Calculated properties

[DFT-r2SCAN] LiSm2IrO6 (P21/c), neutral O vacancy (remark: 4f moments left out): change in total cell magnetization due to one vacancy = 0.00 μB
[DFT-r2SCAN] monoclinic IrCoCa₂O₆ (P2₁/c), neutral O-site vacancy (V_O): change in total cell magnetization due to one vacancy = 0.00 μB